At the r²SCAN level, Mn2ZnC in P63/mmc shows an a of 2.864 angstrom and a c of 12.73 angstrom.